DFT results

Within PBEsol on r2SCAN geometries, Bi impurity in zirconium disilicide (ZrSi$_{2}$) (Cmcm, No. 63) (chemical potentials bounded by the elemental phases or spontaneous vacancy formation, competing compounds not considered) (remark: the same calculation in r2SCAN missed its lab check) is found to have an equilibrium activation energy Q for diffusion via Si vacancies in the Zr-rich limit, measured from its lowest-energy site of 0.60 eV and an activation energy for Si-vacancy-mediated diffusion at equilibrium under Si-rich conditions, referenced to the most stable site of 1.74 eV. Ca impurity in cobalt disilicide (CoSi$_{2}$) (Fm$\bar{3}$m, No. 225) (chemical potentials bounded by the elemental phases or spontaneous vacancy formation, competing compounds not considered) was studied in PBEsol on r2SCAN geometries (remark: the same calculation in r2SCAN missed its lab check; this route is in doubt), where its equilibrium activation energy Q for diffusion via Si vacancies in the Co-rich limit, measured from its lowest-energy site equals 1.86 eV and its activation energy for Si-vacancy-mediated diffusion at equilibrium under Si-rich conditions, referenced to the most stable site equals 2.73 eV. Os impurity in ruthenium monosilicide (RuSi) (Pm$\bar{3}$m, No. 221) (chemical potentials bounded by the elemental phases or spontaneous vacancy formation, competing compounds not considered) was studied in PBEsol on r2SCAN geometries (remark: the same calculation in r2SCAN missed its lab check; may not be converged with the cell's size; this route is in doubt), where its equilibrium activation energy Q for diffusion via Si vacancies in the Ru-rich limit, measured from its lowest-energy site equals 4.57 eV and its activation energy for Si-vacancy-mediated diffusion at equilibrium under Si-rich conditions, referenced to the most stable site equals 7.33 eV. K impurity in iridium monosilicide (IrSi) (Pnma, No. 62) (chemical potentials bounded by the elemental phases or spontaneous vacancy formation, competing compounds not considered) was studied in r²SCAN (remark: this method missed its lab check; may not be converged with the cell's size; this route is in doubt), where its equilibrium activation energy Q for diffusion via Si vacancies in the Ir-rich limit, measured from its lowest-energy site equals 2.30 eV and its activation energy for Si-vacancy-mediated diffusion at equilibrium under Si-rich conditions, referenced to the most stable site equals 5.76 eV.